Calculated properties

| compound | space group | case | method | remark | partial charge from Bader analysis [e] | d_min(Re-Re) [Å] |
|---|---|---|---|---|---|---|
| Re(10-11) surface | P63/mmc | 16.8 Å slab, cut between atomic planes 1.75 Å apart, reconstructed in a cell of 5.24 × 5.51 Å at 105°, for the Re atom 0.29 Å below the outermost atom | r²SCAN | in r2SCAN the structure is unstable, or nearly so, even before it's strained | -0.07 | 2.547 |